Simulation summary

| Crystal | System | Functional | Remark | Excess stress per face along the cell's 5.01 Å edge (positive if tensile) [N/m] | Excess stress per face perpendicular to the cell's 5.01 Å edge (positive if tensile) [N/m] | Magnitude of the shear excess stress per face along the cell's 5.01 Å edge [N/m] |
|---|---|---|---|---|---|---|
| free-standing (101) slab of polar orthorhombic (Pca21) HfO2 with 4 cation layers | bulk P ∥ c, clean slab | r2SCAN+rVV10 | not checked against measurements; includes the effect of the field from its faces' net charge | -3.25 | 2.56 | 0.09 |